Simulation summary

| Formula | Method | Remark | Result |
|---|---|---|---|
| asymmetric 44.4° grain boundary (1 -11 5)/(-1 -1 1) (Σ21) in fcc Al | RPBE | not checked against measurements; sensitive to the k-points | grain boundary energy 0.5 J/m² |
| the Σ5 (740)/(810)[001] asymmetric tilt grain boundary in fcc Rh | r2SCAN meta-GGA | this method missed its lab check | grain boundary energy 1.558 J/m²; excess volume per area 0.35 Å |